{"formula": "CBr4", "sg": "C2/c", "xc": "PET-OMat-S+D3(BJ) (machine-learned potential)", "atomic volume [A^3/atom]": 30.0}
{"formula": "Cd2Hf3O8", "sg": "C2/m", "xc": "PET-OMat-S (machine-learned potential)", "atomic volume [A^3/atom]": 14.3}
{"formula": "Zn2SiAs3", "sg": "Cm", "xc": "MACE-MPA-0 (machine-learned potential)", "atomic volume [A^3/atom]": 22.7}
{"formula": "Mg2CdZnTe4", "sg": "I-42m", "case": "+1% biaxial strain in the (001) plane", "xc": "DFT-HSE06", "atomic volume [A^3/atom]": 33.1}
{"formula": "ordered SrMgZn0.5Hg1.5Si2", "sg": "P1", "xc": "DFT-r2SCAN", "remark": "doubtful", "atomic volume [A^3/atom]": 22.1}
{"formula": "magnesium acetylide (MgC2)", "sg": "P42/mnm", "case": "ε_biax = +0.8% in the (001) plane", "xc": "DFT-HSE06", "atomic volume [A^3/atom]": 12.8}
{"formula": "AlAuB4", "sg": "P6/mmm", "case": "9 GPa", "xc": "CHGNet 0.3.0 (machine-learned potential)", "atomic volume [A^3/atom]": 9.4}
{"formula": "Li4HF3", "sg": "Pm-3m", "case": "+1.5% uniaxial strain parallel to [111]", "xc": "DFT-r2SCAN", "atomic volume [A^3/atom]": 8.0}